First-principles data

| formula | space group | case | method | remark | result |
|---|---|---|---|---|---|
| thortveitite-type Ge2O7Sc2 | - | In incorporated on the Ge sublattice (In_Ge), substitution level 1/6 | DD-r2SCANH | - | calculated gap between filled and empty levels 4.402 eV; net spin moment of the cell 1 μB; largest spin moment on one atom 0.725 μB |
| monoclinic F6KRb2Y | - | - | PBEsol | - | lattice constant a 6.448 Å; lattice constant b 6.630 Å; lattice constant c 11.17 Å |
| wolframite-type MgO4W | - | Ir incorporated on the W sublattice (Ir_W), substitution level 1/8 | LDA | doubtful: it includes the strain energy of another functional's geometry | substitution energy 7.4 eV |
| Pt6WZn | P4/mmm | neutral He interstitial defect (He_i), 32-atom simulation cell, with respect to the elemental phases | r2SCAN | - | formation energy 4.4 eV |
| OSc3 | P6322 | neutral Sc vacancy (V_Sc), 24-atom simulation cell | mBEEF | - | density of states within about 0.4 eV of the Fermi level 1.111 states/eV per atom |
| BaCo2O8P2 | R-3 | - | r2SCAN+rVV10 | - | largest spin moment on one atom 2.671 μB |
| BaCoO2 | P3121 | - | HSE06 | - | magnetic moment 0.8 μB per atom |
| AsMo2P | P-6m2 | neutral Mo-on-As antisite defect (Mo_As), 36-atom simulation cell | HISS | - | density of states within about 0.4 eV of the Fermi level 0.324 states/eV per atom |
| Ge4PdPt3Y2 | P-4m2 | neutral Pt vacancy (V_Pt) (4-fold site), 30-atom simulation cell, with respect to the elemental phases | rev-vdW-DF2 | doubtful: it includes the strain energy of another functional's geometry | formation energy 1.4 eV |
| AlB2-type B2Y | - | Pb incorporated on the Y sublattice (Pb_Y), substitution level 1/8 | HSE06 | - | density of states within about 0.4 eV of the Fermi level 0.259 states/eV per atom |
| AgAlAu4Zn2 | R-3m | neutral Au-on-Zn antisite defect (Au_Zn), 32-atom simulation cell, with respect to the elemental phases | HSE06 | doubtful: it includes the strain energy of another functional's geometry | formation energy 0.6 eV |
| LiBa3Ru2O9 | P-3m1 | - | r2SCAN+rVV10 | - | density of states within about 0.4 eV of the Fermi level 0.612 states/eV per atom |
| InSe2 | C2/m | 2D sheet, number of layers: 3 | HSE06+D3 | - | mean distance to the nearest neighbour 2.542 Å; height between the outermost atoms 30.17 Å; mean spacing of the layers 11.08 Å |
| Pt3RhRu4 | P4mm | - | PBEsol | - | volume 14 Å³ per atom |
| Sr2PbO4-type Cd2O4Sn | - | Ge incorporated on the Cd sublattice (Ge_Cd), dopant: Ge, 6.25% | HSE06 | - | calculated widest gap near the Fermi level 1.254 eV; calculated gap between filled and empty levels 1.254 eV |
| Al2MgSe4 | R-3m | 2D sheet, 1 layer thick | HSE06+BSE | - | binding energy of the lowest direct exciton 0.499 eV; energy of the lowest bright exciton 1.817 eV |